First-principles data

GGA-PBEsol predicts that ordered AlP$_{0.75}$As$_{0.25}$ [I-42m, No. 121] has a transverse speed of sound in a polycrystal of 4.026 km/s and an elastic Debye temperature of 483.4 K.

GGA-PBEsol predicts that Al2 Li1 Na1 O4 [C222$_{1}$, No. 20] has a transverse speed of sound in a polycrystal of 4.025 km/s and an elastic Debye temperature of 590.4 K.

GGA-PBEsol gives antiperovskite Fe$_{3}$GaC a transverse speed of sound in a polycrystal of 3.643 km/s and an elastic Debye temperature of 555.8 K.

SevenNet-0 (machine-learned potential) gives ordered In$_{1.5}$Al$_{0.5}$O$_{3}$ [R32, No. 155] (R3 order with 38% unlike pairs) a transverse speed of sound in a polycrystal of 3.090 km/s and an elastic Debye temperature of 449.9 K.

GGA-PBEsol gives Hf3 Zn1 [Pmm2, No. 25] a transverse speed of sound in a polycrystal of 1.773 km/s and an elastic Debye temperature of 219.5 K.

GGA-PBEsol gives Ge2 N4 Sn1 [Cc, No. 9] a transverse speed of sound in a polycrystal of 3.353 km/s and an elastic Debye temperature of 480.5 K.

r²SCAN gives B1 Ga1 N2 [P-4m2, No. 115] a transverse speed of sound in a polycrystal of 5.845 km/s and an elastic Debye temperature of 946.4 K.

r²SCAN predicts that Al1 Ga2 In3 N6 [P3m1, No. 156] has a transverse speed of sound in a polycrystal of 3.471 km/s and an elastic Debye temperature of 487.5 K.